Simulation summary

formula & symmetry & system & theory & remark & result \\
\hline
rhombohedral TiBaO$_3$ & - & molybdenum interstitial ($\mathrm{Mo_{i}}$) & DD-RSH-CAM & - & minimum Mo–O interatomic distance in charge state +2 2.03 angstrom; minimum Mo–O interatomic distance in charge state +1 2.04 angstrom; minimum Mo–O interatomic distance in charge state 0 2.04 angstrom; minimum Mo–O interatomic distance in charge state -1 2.05 angstrom \\
ZnMgO$_2$ & Pmc2$_1$, No. 26 & molybdenum interstitial ($\mathrm{Mo_{i}}$), chemically ordered alloy & HSE06 & the guest may have taken a host atom's site; this charge state isn't settled & minimum Mo–O interatomic distance in charge state +4 1.80 angstrom \\
ordered inverse spinel SnZn$_2$O$_4$ & P4$_1$22, No. 91 & molybdenum interstitial ($\mathrm{Mo_{i}}$) & HSE06 & the guest may have taken a host atom's site; this charge state isn't settled & minimum Mo–O interatomic distance in charge state +4 1.94 angstrom; minimum Mo–O interatomic distance in charge state +3 2.06 angstrom \\